Simulation summary

[PBEsol+DMFT] (001) Ti₆CO₂ surface (No. 58), t_film = 4.4 Å: maximum long-time d-shell magnetic moment in the paramagnetic phase = 0.142 μ_B, maximum instantaneous local moment of a d shell = 1.585 μ_B, mass enhancement factor = 1.222
[r2SCAN+SOC] In₄NAs₂Sb (No. 160), neutral antisite N on the As sublattice (site 1 of 2), 32 atoms per supercell, pure elements as reference (remark: doubtful: it includes the strain energy of another functional's geometry): formation energy = 1.58 eV
[MS2] Al₂SiS (No. 122): calculated band gap = 1.51 eV
[MACE-MPA-0 (machine-learned potential)] (112̄0) BaCeN₂ surface (No. 194), t_film = 9.1 Å: surface energy γ = 0.62 J m⁻²
[PET-OMat-S (machine-learned potential)] CdAl₂SnO₆ (No. 164), substitutional Ag on the Cd site, site fraction 1/4 (remark: doubtful: it relaxed to a cell whose proportions differ from the given one's by over 8%): ΔE_sub = 2.45 eV
[PET-OMat-S (machine-learned potential)] Al₁₁RhO₁₈ (No. 8), two solute atoms near each other: pair interaction energy (negative = attractive) = 0.003 eV
[SOGGA11] Y3Pd2Si3 (P21/m), neutral Pd vacancy, 32-atom cell: average DOS within approximately ±0.4 eV of the Fermi level = 0.418 states/eV per atom
[PBEsol] B1 hafnium carbide, substitutional Ga on the Hf site, site fraction 1/16: average DOS within approximately ±0.4 eV of the Fermi level = 0.212 states/eV per atom
[HISS] Ca₃Cu₄Ga₄ (No. 217): average DOS within approximately ±0.4 eV of the Fermi level = 0.343 states/eV per atom
[r2SCAN+D3(BJ)-ATM] VBr₂I (No. 63), substitutional Cl on the Br site, site fraction 1/16: net spin magnetization integrated over the cell = 16 μ_B, maximum site-projected spin moment = 1.944 μ_B
[HSE06] TaNb₃P₄ (No. 1), substitutional Ti on the Ta site, site fraction 1/4: calculated energy separation between the highest filled and lowest empty states = 0.000 eV
[HSE06] (110) La₂ZnIn surface (No. 123), t_film = 13.3 Å: work function = 3.17 eV
[HSE06] (110) BaGeAs₂ surface (No. 122), t_film = 13.2 Å: surface energy γ = 0.40 J m⁻²
[HSE06] Zn₂SnGeN₄ (No. 82): calculated widest band gap in the vicinity of the Fermi level = 2.050 eV, calculated energy separation between the highest filled and lowest empty states = 2.050 eV
[PBEsol] (100) Pd₅Ni₂ surface (No. 139), t_film = 6.7 Å: work function = 4.81 eV
[v2-sregTM] V₄AuC₃ (No. 194), substitutional Ga on the Au site, doped with 25% gallium: average DOS within approximately ±0.4 eV of the Fermi level = 0.530 states/eV per atom
[HSE12s] (010) Zr₂Ru₃PdSi₃ surface (No. 38), t_film = 5.4 Å: calculated band gap = 0.00 eV
[r2SCAN+SOC] MoPt₉In₂ (No. 123), substitutional Zn on the Pt site (site 3 of 4), site fraction 1/18: ΔE_sub = -0.01 eV
[r2SCAN] (100) Nb₈V₂Mo surface (No. 12), t_film = 15.1 Å: surface energy γ = 2.68 J m⁻²
[HSE06] (010) Ge₃O₄ surface (No. 55), t_film = 16.7 Å: surface energy γ = 0.32 J m⁻²
[mBEEF] Hf₃ZrC₄ (No. 221), neutral vacant C site (next to 4 Hf and 2 Zr), 32-atom simulation cell: average DOS within approximately ±0.4 eV of the Fermi level = 0.174 states/eV per atom
[HISS] TiPt, (110) film, about 8 Å thick, with Ni for the outermost Pt: calculated band gap = 0.00 eV
[r2SCAN] CsClF₆ (No. 148) (remark: doubtful): electron band mass = 3.20 mₑ
[r2SCAN+rVV10] tribarium silicate (No. 140), substitutional Br on the O site (next to 6 Ba), site fraction 1/20: net spin magnetization integrated over the cell = 1 μ_B, maximum site-projected spin moment = 0.046 μ_B
[PBEsol] La₃Cu (No. 123): stiffness matrix element C13 = 23.32 GPa, stiffness matrix element C33 = 40.02 GPa, stiffness matrix element C44 = 28.23 GPa, Poisson's ratio from the Hill-averaged bulk and shear moduli = 0.234, longitudinal sound velocity vl (polycrystalline) = 2.937 km/s, isotropic aggregate VS = 1.732 km/s
[r2SCAN] Ta2Pt9Ni (P4/mmm), neutral Ta-on-Pt antisite (site 1 of 4), 24-atom cell: average DOS within approximately ±0.4 eV of the Fermi level = 0.531 states/eV per atom, degree of spin polarisation around EF = -20.96 %, net spin magnetization integrated over the cell = 1.125 μ_B, maximum site-projected spin moment = 0.464 μ_B
[MS1] aluminum niobate (No. 15), neutral H interstitial, 24 atoms per supercell, pure elements as reference (remark: doubtful: it includes the strain energy of another functional's geometry): formation energy = 1.06 eV
[TASK] Sc₂InAlN₄ (No. 160), substitutional C on the N site (next to 3 Al and 3 In), site fraction 1/16 (remark: doubtful): net spin magnetization integrated over the cell = 0.949 μ_B
[TM] vanadium(III) sulfide (No. 167): average DOS within approximately ±0.2 eV of the Fermi level = 0.505 states/eV per atom
[rVV10] In6Se5S (P3m1), Zn substituting for In (site 2 of 6), 1 in 18 (remark: doubtful): net spin magnetization integrated over the cell = 0.245 μ_B, maximum site-projected spin moment = 0.021 μ_B
[r2SCAN+rVV10] Pt₄Ni₃ (No. 146), neutral vacant Ni site, 28-atom supercell, Pt-rich conditions (remark: doubtful: it includes the strain energy of another functional's geometry): formation energy = 1.18 eV
[MS0] AgCuHgSnTe₄ (No. 82), neutral vacant Hg site, 32 atoms per supercell, pure elements as reference (remark: doubtful: it includes the strain energy of another functional's geometry): formation energy = 1.47 eV